DFT results

Co₂AlSn (P4/mmm), P4/mmm-ordered, unlike-pair fraction 33% | PET-OMat-S (machine-learned potential) | energy per atom referenced to the P4/mmm-ordered phase with 67% unlike pairs: 0.059 meV per atom